Formula  Case  Theory  Remark  Result
CH<sub>3</sub>-terminated α-cristobalite SiO<sub>2</sub>(101) (4.9 Si-CH<sub>3</sub>/nm²)  F atom (bonded to C of the surface) of reacted F2 (split into CH3F (with CH3 from the slab, with no bond to the surface) and F (on Si)), surface coverage 0.61 nm⁻²  PBEsol ΔSCF on r2SCAN+rVV10 geometries  not checked against measurements; other products may be lower  ΔE<sub>B</sub>(F 1s) relative to F-bound F in F<sub>2</sub> gas -5.32 eV
hydroxylated α-Al<sub>2</sub>O<sub>3</sub>(0001) (15.3 bridging OH/nm²)  F atom (bonded to Si; accepting 2 H bonds from O; one of 4 alike) of intact adsorbed SiF4, surface coverage 0.73 nm⁻²  r2SCAN ΔSCF on r2SCAN+rVV10 geometries  not checked against measurements; a bond of the surface opens  E<sub>B</sub>(F 1s) − E<sub>B</sub>(F 1s, F bonded to Si in SiF<sub>4</sub> gas) -4.38 eV; initial-state F 1s chemical shift referenced to Si-bonded F in the free SiF<sub>4</sub> molecule -2.77 eV; screening term in ΔE<sub>B</sub>(F 1s) relative to Si-bound F in SiF<sub>4</sub>(g) -1.61 eV
hydroxylated monoclinic HfO2(-111), with 2.3 terminal OH and 2.3 bridging OH per nm²  F atom (bonded to B) of intact adsorbed BF3, coverage 0.76 per nm²  r2SCAN ΔSCF on r2SCAN+rVV10 geometries  not checked against measurements  E<sub>B</sub>(F 1s) − E<sub>B</sub>(F 1s, F bonded to B in BF<sub>3</sub> gas) -3.35 eV; initial-state F 1s chemical shift referenced to B-bonded F in the free BF<sub>3</sub> molecule -1.73 eV; screening term in ΔE<sub>B</sub>(F 1s) relative to B-bound F in BF<sub>3</sub>(g) -1.62 eV